LiZrO(PO4) [C2/c, No. 15] by r²SCAN shifted to the HSE06 gap → zero-frequency electronic refractive index 1.72, high-frequency dielectric constant ε_∞ 2.98, refractive index at 589 nm 1.75, long-wavelength birefringence 0.135, Δn(589 nm) 0.147, constringence 48
PdTeBr2 [P-1, No. 2] by r²SCAN+rVV10 shifted to the HSE06 gap → zero-frequency electronic refractive index 3.33, high-frequency dielectric constant ε_∞ 11.1, refractive index at 589 nm 4.52, long-wavelength birefringence 0.643, Δn(589 nm) 1.244, absorption threshold for vertical transitions at α = 1 μm⁻¹ 1.60 eV
C2H12FFeN6O8S2 [C2/c, No. 15] by r²SCAN+rVV10 shifted to the HSE06 gap → zero-frequency electronic refractive index 1.63, high-frequency dielectric constant ε_∞ 2.67, refractive index at 589 nm 1.66, long-wavelength birefringence 0.129, Δn(589 nm) 0.137, constringence 27
BaLaAuSeS2 [Cmcm, No. 63] by r²SCAN+rVV10 shifted to the HSE06 gap → zero-frequency electronic refractive index 2.56, high-frequency dielectric constant ε_∞ 6.56, refractive index at 589 nm 2.77, long-wavelength birefringence 0.072, Δn(589 nm) 0.107, absorption threshold for vertical transitions at α = 1 μm⁻¹ 2.60 eV
Na2TlCl5 [Cmcm, No. 63] by r²SCAN+rVV10 shifted to the HSE06 gap → zero-frequency electronic refractive index 1.77, high-frequency dielectric constant ε_∞ 3.15, refractive index at 589 nm 1.86, long-wavelength birefringence 0.131, Δn(589 nm) 0.193, absorption threshold for vertical transitions at α = 1 μm⁻¹ 2.73 eV
CaNi2O4 [C2/c] by r²SCAN+U shifted to the HSE06 gap → zero-frequency electronic refractive index 2.35, high-frequency dielectric constant ε_∞ 5.51, refractive index at 589 nm 2.54, long-wavelength birefringence 0.251, Δn(589 nm) 0.309, absorption threshold for vertical transitions at α = 1 μm⁻¹ 2.67 eV
C11H17N5S2 [P-1, No. 2] by r²SCAN+rVV10 shifted to the HSE06 gap → zero-frequency electronic refractive index 1.86, high-frequency dielectric constant ε_∞ 3.45, refractive index at 589 nm 1.97, long-wavelength birefringence 0.495, Δn(589 nm) 0.687, absorption threshold for vertical transitions at α = 1 μm⁻¹ 3.17 eV
CsZnMnCl5 [C2/c, No. 15] by r²SCAN+U+rVV10 shifted to the HSE06 gap → zero-frequency electronic refractive index 1.72, high-frequency dielectric constant ε_∞ 2.97, refractive index at 589 nm 1.75, long-wavelength birefringence 0.027, Δn(589 nm) 0.029, constringence 40
Ba2CaO2I2 [I4/mmm, No. 139] by r²SCAN+rVV10 shifted to the HSE06 gap → zero-frequency electronic refractive index 1.99, high-frequency dielectric constant ε_∞ 3.95, refractive index at 589 nm 2.03, long-wavelength birefringence 0.020, Δn(589 nm) 0.025, constringence 30
K2AcIO6 [Fm-3m, No. 225] by r²SCAN shifted to the HSE06 gap → zero-frequency electronic refractive index 1.79, high-frequency dielectric constant ε_∞ 3.19, refractive index at 589 nm 1.81, constringence 47, absorption threshold for vertical transitions at α = 1 μm⁻¹ 5.35 eV, theoretical E_onset − E_g 0.79 eV
CsPbBiCl6 [P312, No. 149] by r²SCAN+rVV10 shifted to the HSE06 gap → zero-frequency electronic refractive index 1.83, high-frequency dielectric constant ε_∞ 3.36, refractive index at 589 nm 1.89, long-wavelength birefringence 0.018, Δn(589 nm) 0.021, constringence 22
CsKCdF4 [I4mm, No. 107] by r²SCAN shifted to the HSE06 gap → zero-frequency electronic refractive index 1.49, high-frequency dielectric constant ε_∞ 2.21, refractive index at 589 nm 1.50, long-wavelength birefringence 0.006, Δn(589 nm) 0.006, constringence 75